DFT results

With RPBE//rev-vdW-DF2, we obtain for Al(N(CH3)2)(CH3) adsorbed on Mo(110) (remark: the same calculation in rev-vdW-DF2 missed its lab check) a formation energy w.r.t. Al(s) + CH4(g) + NH3(g) + H2(g) of 1.68 eV.